strontium titanium trioxide (SrTiO₃) [R3m], biaxially strained by +2.25% in the (11-20) plane by DFT (LDA) (remark: doubtful: the cells may differ in a second way, such as a distortion that only some of them made, so their differences needn't come from the stated change) => energy difference ΔE with respect to the unstrained lattice 11.44 meV/atom
tetragonal Ru₂Ge₃, biaxially strained by +0.75% in the (001) plane by DFT (LDA) => energy difference ΔE with respect to the unstrained lattice 1.722 meV/atom, average in-plane stress (σ_xx + σ_yy)/2 (tensile > 0) 2.630 GPa
CuAu-I ordered InGaAs₂, +1% [110] uniaxial strain by HSE03 (remark: doubtful: it includes the strain energy of another functional's geometry) => energy difference ΔE with respect to the unstrained lattice -0.384 meV/atom
NiFe [P2/m], strained +0.75% in shear between [100] and [010] by MACE-MPA-0 (machine-learned potential) => energy difference ΔE with respect to the unstrained lattice 0.172 meV/atom, shear component of the stress tensor 0.644 GPa
GeSiO4 [Cmmm], +2% uniaxial strain along [100], other dimensions held by rigid-ion Morse (force field) => energy difference ΔE with respect to the unstrained lattice 4.815 meV/atom, uniaxial stress (+ tensile, − compressive) 8.378 GPa
BaZnCO3F2 [P63/m], +3% biaxial strain in the (10-10) plane, other dimensions held by PET-OMat-S (machine-learned potential) => energy difference ΔE with respect to the unstrained lattice 7.970 meV/atom, average in-plane stress (σ_xx + σ_yy)/2 (tensile > 0) 2.929 GPa
TiTa₂AlC₂ [P3m1], strained +3.38% in shear between [11-20] and [0001] by PET-MAD-S 1.6 (machine-learned potential) => energy difference ΔE with respect to the unstrained lattice 6.716 meV/atom, shear component of the stress tensor 4.865 GPa
TaWSe₄, two-dimensional crystal, uniaxially strained in-plane by +2%, normal to a shortest lattice vector by SevenNet-l3i5 (machine-learned potential) => energy difference ΔE with respect to the unstrained lattice 2.847 meV/atom, 2D uniaxial stress σ (positive in tension) 1.366 N/m
Pb2Cd2SnTe5 [R3m], +0.75% biaxial strain in the (0001) plane by PET-OMat-S (machine-learned potential) => energy difference ΔE with respect to the unstrained lattice 0.587 meV/atom, average in-plane stress (σ_xx + σ_yy)/2 (tensile > 0) 0.384 GPa
WMoS₄ [P-6m2], +3.6% [0001] uniaxial strain by PBE+D3(BJ) => energy difference ΔE with respect to the unstrained lattice 3.285 meV/atom, uniaxial stress (+ tensile, − compressive) 1.690 GPa
Cd₂PI [R3m], +2% [1-100] uniaxial strain by PET-OMat-S (machine-learned potential) => energy difference ΔE with respect to the unstrained lattice 1.752 meV/atom, uniaxial stress (+ tensile, − compressive) 0.838 GPa
ScCu₃In₂O₆ [C2/m], -2.25% [100] uniaxial strain by MACE-MPA-0 (machine-learned potential) => energy difference ΔE with respect to the unstrained lattice 3.648 meV/atom, uniaxial stress (+ tensile, − compressive) -3.582 GPa